First-principles data

Q: What does DFT (r2SCAN) give for La3RuPt2In3 intermetallic (space group P-62m, No. 189)?
A: The E_form is -0.88 eV/atom.

Q: What does DFT (r2SCAN) give for the hafnium titanium carbide Hf2Ti2C3 (space group C2/m, No. 12)?
A: The E_form is -0.91 eV/atom.

Task: estimate the DFT (r2SCAN) result for the (110) face of calcium hafnium oxide Ca2HfO4 (space group P4122, No. 91).
Answer: VBM depth below vacuum 5.10 eV

Q: What does r2SCAN, against HSE06's band edges give for a N-on-O substitution in MgSiO3 post-perovskite (space group Cmcm, No. 63)?
A: The donor level below the CBM is 5.77 eV, the depth of the deepest N level is 2.88 eV and the acceptor ionisation energy (EA − EV) is 2.88 eV.

Q: What does DFT (r2SCAN) give for the lithium strontium arsenide LiSrAs (space group P-6m2, No. 187)?
A: The shear modulus μ is 32 GPa and the Young's modulus E is 76 GPa.

Q: What does DFT (r2SCAN) give for Rb2Mg2(SO4)3 (space group P213)?
A: The volume per atom is 13.2 Å³/atom.

Task: estimate the DFT (r2SCAN) result for a neutral N vacancy in Hf3TaN2 (space group Cmcm) (N-rich).
Answer: E_f 3.33 eV

Q: What does DFT (r2SCAN) give for Zr31SbO64 (space group I-4m2, No. 119)?
A: The ρ_calc is 6.06 g/cm³, the energy relative to the most stable decomposition products is 38 meV/atom and the cohesion energy is 7.39 eV/atom.

Task: estimate the DFT (r2SCAN) result for NiCu17Ge2 (space group Pmm2).
Answer: K0 159 GPa

Task: estimate the DFT (r2SCAN) result for NaSr3CrRu2ReO16 (space group P-4m2, No. 115).
Answer: maximum local magnetic moment 0.79 μ_B, spontaneous magnetization 0.00 T and energetic preference for ferromagnetism over the lowest-lying alternative ordering -3 meV per magnetic atom

Q: What does DFT (r2SCAN) give for the hafnium tantalum gallium carbide Hf3TaGaC3 (space group R3m, No. 160)?
A: The shear modulus μ is 137 GPa and the Young's modulus E is 332 GPa.

Q: What does r2SCAN+rVV10 give for chalcopyrite-type BeSiP2?
A: The volume per atom is 16.6 Å³/atom.